{"compound": "Cs6OTe2", "space_group": "P-3", "system": "Sb substituting for Te, 1 in 6", "method": "MVS", "remark": "doubtful", "total spin moment ms of the cell [μ_B]": 0.985}
{"compound": "Cd₂Zn₃S₂Te₃", "space_group": "Cm", "system": "In_Cd center (next to 4 Te), substituted fraction x = 1/6", "method": "r2SCAN+D3(BJ)-ATM", "remark": "doubtful: the moment doesn't fit the electron count, so bands are partly filled on this k-mesh", "total spin moment ms of the cell [μ_B]": 0.778, "maximum site-projected spin moment [μ_B]": 0.156}
{"compound": "orthorhombic SiS₂", "space_group": "Ibam", "system": "Rh_Si center, with 10% rhodium", "method": "r2SCAN+rVV10", "total spin moment ms of the cell [μ_B]": 1, "maximum site-projected spin moment [μ_B]": 0.480}
{"compound": "CaSnO3", "space_group": "R-3", "system": "Au substituting for Sn, 12.5% Au", "method": "DFT-PBEsol", "total spin moment ms of the cell [μ_B]": 1, "maximum site-projected spin moment [μ_B]": 0.337}
{"compound": "glaserite-type Cs₃NaMo₂O₈", "system": "neutral V_Cs center (6-fold site), simulation box of 28 atoms", "method": "DFT (r2SCAN)", "total spin moment ms of the cell [μ_B]": 1, "maximum site-projected spin moment [μ_B]": 0.226}
{"compound": "CsRhSe2", "space_group": "P-3m1", "system": "neutral Rh interstitial, 36-atom cell", "method": "DFT (LDA)", "remark": "doubtful", "total spin moment ms of the cell [μ_B]": 0.002, "maximum site-projected spin moment [μ_B]": 0.000}
{"compound": "TaWV₂S₈", "space_group": "Pmm2", "system": "Sb_V center (site 1 of 2), substituted fraction x = 1/4", "method": "DFT (LDA)", "remark": "doubtful", "total spin moment ms of the cell [μ_B]": 0.000}
{"compound": "Ga₃N₂P", "space_group": "R3", "system": "Mn_Ga center (next to 3 N and 1 P), substituted fraction x = 1/24", "method": "r2SCAN+rVV10", "total spin moment ms of the cell [μ_B]": 4, "maximum site-projected spin moment [μ_B]": 3.715}
{"compound": "Na2MoF6", "space_group": "P-31m", "system": "neutral Na interstitial, 27-atom cell", "method": "r2SCAN+D3(BJ)-ATM", "total spin moment ms of the cell [μ_B]": 7, "maximum site-projected spin moment [μ_B]": 1.491}
{"compound": "Sr3Fe3Si2SbO14", "space_group": "P321", "system": "Mn substituting for Fe, 1 in 6", "method": "r2SCAN+rVV10", "remark": "not the ground state", "total spin moment ms of the cell [μ_B]": 29, "maximum site-projected spin moment [μ_B]": 3.920}
{"compound": "BiSeO", "space_group": "I4/mmm", "system": "As_Se center, substituted fraction x = 1/10", "method": "AM05", "remark": "doubtful: the moment doesn't fit the electron count, so bands are partly filled on this k-mesh", "total spin moment ms of the cell [μ_B]": 0.518, "maximum site-projected spin moment [μ_B]": 0.078}
{"compound": "Al₂Ti₂GeO₉", "space_group": "C2/m", "system": "H_O center (site 3 of 7), substituted fraction x = 1/18", "method": "DFT-PBEsol", "remark": "doubtful", "total spin moment ms of the cell [μ_B]": 0.500, "maximum site-projected spin moment [μ_B]": 0.132}
{"compound": "Ba2OsHO6", "space_group": "Cm", "system": "neutral O vacancy (site 1 of 5), 30-atom cell", "method": "mTASK", "remark": "not the ground state", "total spin moment ms of the cell [μ_B]": 3.001, "maximum site-projected spin moment [μ_B]": 0.692}
{"compound": "Sr₂VN₃", "space_group": "C2/c", "system": "Sn_V center, substituted fraction x = 1/4", "method": "DFT (r2SCAN)", "total spin moment ms of the cell [μ_B]": 1, "maximum site-projected spin moment [μ_B]": 0.257}
{"compound": "CaPS₃", "space_group": "R3̄", "system": "neutral Caᵢ center, simulation box of 40 atoms", "method": "DFT (LDA)", "remark": "doubtful", "total spin moment ms of the cell [μ_B]": 0.000}
{"compound": "BaCa₂ZnSe₄", "space_group": "Cmcm", "system": "neutral V_Se center (next to 4 Ca), simulation box of 32 atoms", "method": "DFT-PBEsol", "remark": "doubtful: the moment doesn't fit the electron count, so bands are partly filled on this k-mesh", "total spin moment ms of the cell [μ_B]": 0.889, "maximum site-projected spin moment [μ_B]": 0.035}